Simulation summary

Task: estimate the MS1 result for V substituting for Hf (site 2 of 3) in Hf3ZrS5Se3 (P3m1) (1 in 9) (remark: doubtful: it includes the strain energy of another functional's geometry).
Answer: energy of substitution 2.81 eV